{"compound": "monoclinic HfWO5", "space_group": "Pm, monoclinic", "system": "point defect Vac_{O}× (site 5 of 10), 28-atom simulation cell", "method": "DFT (r2SCAN)", "remark": "doubtful: the moment doesn't fit the electron count, so bands are partly filled on this k-mesh", "total magnetic moment per cell [μ_B]": 1.5, "maximum atom-resolved spin moment [μ_B]": 0.837}
{"compound": "monoclinic RhSe2O8", "space_group": "C2/m, monoclinic", "method": "PBEsol+DMFT", "maximum PM-phase persistent d-shell moment [μ_B]": 0.846, "largest instantaneous d-shell magnetic moment [μ_B]": 1.436}
{"compound": "orthorhombic Hf5Ga2Sb", "space_group": "Fmmm, orthorhombic", "system": "point defect Sn_{Sb}, 1 of 4 replaced", "method": "rev-vdW-DF2", "remark": "doubtful: it includes the strain energy of another functional's geometry", "ΔE_sub [eV]": 0.5}
{"compound": "rhombohedral Ti2Fe3Sb2", "space_group": "R3m, rhombohedral", "system": "point defect Se_{Sb} (13-fold site), 1 of 8 replaced", "method": "MGGAC", "remark": "doubtful: the moment doesn't fit the electron count, so bands are partly filled on this k-mesh", "total magnetic moment per cell [μ_B]": 15.59, "maximum atom-resolved spin moment [μ_B]": 2.570}
{"compound": "orthorhombic Pb4Si4Ge5C3", "space_group": "Imm2, orthorhombic", "method": "DFT (LDA)", "remark": "doubtful: it includes the strain energy of another functional's geometry", "E_mix (ref. PbSiGe2 and PbSiC2, both Amm2) [meV per atom]": 100.0}
{"compound": "Hf2PtSe4S2", "space_group": "Cm", "method": "DFT (LDA)", "atomic volume [Å^3/atom]": 22}
{"compound": "Ti2Pt2InSb", "space_group": "I-42d", "method": "BLYP", "remark": "doubtful: it includes the strain energy of another functional's geometry", "formation energy from the elements [eV per atom]": -0.7}
{"compound": "trigonal InAlPSb", "space_group": "P3m1, trigonal", "system": "(11-20) facet, slab thickness = 6.4 Å", "method": "HSE06@PBE", "calculated smallest valence-to-conduction band gap at the same k-point [eV]": 1.734}